DFT results

B4La2Rh5 (Fmmm, no. 69) by DFT (r2SCAN) -> formation energy per atom -0.76 eV/atom
AgInSeTe (I212121, no. 24) by r2SCAN+rVV10 -> density ρ 5.85 g/cc, energy above the convex hull of competing phases 11 meV per atom, cohesion energy 3.14 eV/atom